DFT results

[rMS-RPBEl] trigonal AlAgSeS in P3m1: hole mass (harmonic mean over directions) = 0.673 m_e
[AM05] tetragonal Cs2InCl5 in I4mm (remark: doubtful): hole mass (harmonic mean over directions) = 3.308 m_e
[r²SCAN] tetragonal InBAl2Sb4 in I-4: hole mass (harmonic mean over directions) = 0.149 m_e
[r²SCAN] Y2ScGaN4 in Pmmm: hole mass (harmonic mean over directions) = 0.364 m_e
[rVV10] trigonal InSnCrF6 in P3 (remark: doubtful): hole mass (harmonic mean over directions) = 6.310 m_e
[r²SCAN] orthorhombic PbSbNO2 in Ima2: hole mass (harmonic mean over directions) = 0.677 m_e
[r2SCAN+SOC] tetragonal Ag2ZnI4 in I-4: hole mass (harmonic mean over directions) = 0.511 m_e
[PBEsol] monoclinic HfZr3O8 in Pm: hole mass (harmonic mean over directions) = 1.088 m_e, shear modulus (Hill average) = 101.2 GPa, Young's modulus (Hill average) = 267.4 GPa, highest zone-centre vibration of the computed cell = 681.0 cm⁻¹, energy of mixing from HfO2 and ZrO2 in the Pnma structure = 0.177 meV/atom, Poisson's ratio (Hill average) = 0.320